Calculated properties

compound, system, functional, remark, Zn 2p3/2 BE shift from the substrate signal [eV]
pristine surface of amorphous InGaZnO4, "surface Zn atom (bonded to 3 O, and to O of the adsorbate; 0.7 Å below the adsorbate-free surface's top heavy atom; one of 3 alike) beside reacted Si(OEt)4 (split into C6H15O3Si (on O and Zn) and C2H5O (on Zn)), surface concentration Γ = 0.86 nm⁻²", HSE06 ΔSCF on r2SCAN+rVV10 geometries, "its lab check passed, but had no case like this; one small patch, and a learned potential made the glass; other products may be lower", 0.46
clean (10-10) surface of wurtzite ZnO, "surface Zn atom (bonded to 3 O, and to Cl of the adsorbate; level with the adsorbate-free surface's top heavy atom; one of 3 alike) beside the adsorbed product of the step MoO2Cl* → MoO2* + Cl* (earlier: MoO2Cl2 dissociates at its bond to Cl), surface concentration Γ = 0.75 nm⁻²", HSE06 ΔSCF on r2SCAN+rVV10 geometries, "its lab check passed, but had no case like this; the product may have lower forms", 0.63